r²SCAN gives half-Heusler MgCuSb (F-43m, #216) a total solar absorptance of a smooth, flat surface of 57 %, a plasmonic FOM (−Re ε/Im ε) at 555 nm of 0.00, a reflectance at 555 nm of 47 %, a daylight transmittance at a film thickness of 10 nm of 24 %, a reflectance difference between polarizations at 555 nm of 0 points and an intermediate principal plasma energy normalized to the largest of 1.

r²SCAN, of the electrons alone, at long wavelengths predicts that SrLa4Ti4O15 (P3c1, #158) has a refractive index (RI) of 2.326 and a birefringence of 0.140.